DFT results

- O solute at the Σ7(321)[-111] STGB of fcc Rh, 0.81 nm² per solute atom: r2SCAN (remark: not checked against measurements; the host has moments that may be an artifact) free-surface segregation energy from an interstitial site in bulk Rh (negative if bound) (solute at its most stable site on either fracture surface) -3.29 eV